Within TM, tetragonal CdMgSeTe [P4mm] (2 + 2 superlattice) is found to have a calculated band gap E_g of 0.00 eV.
Ti2Ta2C3 [C2/m] was studied in PBEsol, where its volume per atom equals 11.7 Å^3/atom.
Within HSEsol, tetragonal As2Mg [I4122] is found to have a calculated band gap E_g of 1.44 eV.
NbIrCo2 [Ama2] was studied in SevenNet-0 (machine-learned potential), where its B_0 equals 217 GPa.
Within PBEsol, CsZnAs [P63/mmc] is found to have a ΔH_f of -0.42 eV/atom.
orthorhombic CCoIrMgRu [Pmm2] (2 + 2 superlattice) was studied in HSE03, where its N(E) within ~0.4 eV of E_F equals 0.364 states/eV per atom.
Within MS-PBEl, tetragonal Bi2NbTaTi2 [P4mm] (1 + 1 superlattice) (remark: doubtful: the average over energy may be far from the value at the Fermi level itself, and can even change the other way) is found to have a N(E) within ~0.4 eV of E_F of 0.683 states/eV per atom.
A sheet of Mn2SSe2 (two layers, turned 180°, Se over Se) was studied in r2SCAN, where its magnetic moment per atom equals 1.60 μB/atom.